DFT results

| crystal | case | theory | remark | Zr 3d5/2 binding energy shift relative to the substrate peak [eV] | initial-state component of the Zr 3d5/2 binding energy shift with respect to the substrate line [eV] | core-hole screening contribution to the Zr 3d5/2 BE shift relative to the substrate signal [eV] |
|---|---|---|---|---|---|---|
| ZrO2(-111) (monoclinic, clean surface) | surface Zr atom (bonded to 6 O, and to O of the adsorbate; 1.3 Å below the adsorbate-free surface's top heavy atom) beside intact adsorbed MeOH, surface concentration Γ = 0.75 nm⁻² | r2SCAN ΔSCF on r2SCAN+rVV10 geometries | its lab check passed, but had no case like this; less sure for a transition metal in a compound | 0.06 | -0.03 | 0.09 |